ωB97M-V/SMD//B3LYP-D4 with no outer waters predicts that B(C₃H₂O₄)(OH)₂⁻ (aq) (tetrahedral, singlet, ligand bound by 2 carboxyl O; ligand, in any protonation state: malonate) has a WBI_min(B–O_carboxyl) of 0.63, a highest B–O(carboxyl) Wiberg bond order of 0.65, a B–OH Wiberg bond index (min) of 0.85 and a maximum B–OH Wiberg bond index of 0.86.